First-principles data

Within HSE, Ca1 Cl6 Ge1 Mg1 (P4₂nm, no. 102) is found to have a calculated bandgap of 4.75 eV.
F8 Np2 O1 (Immm, no. 71) was studied in HSE, where its calculated bandgap equals 3.57 eV.
Within r²SCAN, Hf5 Rh1 Sb2 (I4/mcm, no. 140) is found to have a calculated bandgap of 0.00 eV.
Within r²SCAN, CaAuCd (Pnma) is found to have a calculated bandgap of 0.00 eV.
Within HSE, Fe1 O8 S2 (R3, no. 146) is found to have a calculated bandgap of 0.77 eV.
Within HSE, Ge2 Na3 Pa1 Se6 (C2/m, no. 12) is found to have a calculated bandgap of 2.00 eV.
Al1 H6 Na1 Sr1 (F4̄3m, no. 216) was studied in r²SCAN, where its calculated bandgap equals 3.18 eV.
Nb2 Ta1 Te8 W1 (Imm2, no. 44) was studied in HSE, where its calculated bandgap equals 0.21 eV.
Within HSE, C₁₈H₁₂CoN₂S₂ (P2₁/c, no. 14) is found to have a calculated bandgap of 2.05 eV.
Within HSE, C1 Ce1 Fe2 Si1 (Cmcm, no. 63) is found to have a calculated bandgap of 0.00 eV.
Br4 K1 Pu1 (C2/m, no. 12) was studied in HSE, where its calculated bandgap equals 3.04 eV.
Within HSE, ZnBeTe2 (P-4m2) is found to have a calculated bandgap of 2.53 eV.
Within HSE, Br8 In1 Pb2 Sc1 (P2/m, no. 10) is found to have a calculated bandgap of 2.24 eV.
FrInH4 (I41/amd) was studied in HSE, where its calculated bandgap equals 5.05 eV.
BaPuPt2As2 (P-3m1) was studied in r²SCAN, where its calculated bandgap equals 0.00 eV.
Ni5InSe8 (F-43m) was studied in HSE, where its calculated bandgap equals 0.00 eV.
Within HSE, V₃(PO₄)₂ (vanadium(II) phosphate) (P2₁/c, no. 14) is found to have a calculated bandgap of 3.29 eV.
O2 Rb1 Tl1 (R3̄m, no. 166) was studied in GW (G₀W₀@r2SCAN), where its calculated bandgap equals 2.14 eV.
Ca2 Ge1 Pd1 (P2₁/m, no. 11) was studied in HSE, where its calculated bandgap equals 0.00 eV.
Cu3 Ga4 Y1 (P4/mmm, no. 123) was studied in r²SCAN, where its calculated bandgap equals 0.00 eV.
Cs4In3PuBr12 (Im-3m) was studied in r2SCAN+U, where its calculated bandgap equals 0.00 eV.
P1 S1 Se2 Th4 (P2/m, no. 10) was studied in r2SCAN+rVV10, where its calculated bandgap equals 0.00 eV.
Within HSE, Ag1 F6 Li2 (P4₂/mnm, no. 136) is found to have a calculated bandgap of 2.11 eV.
Ni1 O6 Te1 Zn2 (C2/c, no. 15) was studied in HSE, where its calculated bandgap equals 2.23 eV.